{"formula": "orthorhombic Ti2TaNbC4", "sg": "Pmm2", "case": "nitrogen-for-carbon substitution (site 4 of 4), 1 in 16", "xc": "optB88-vdW", "N(E) within ~0.4 eV of E_F [states/eV per atom]": 0.304}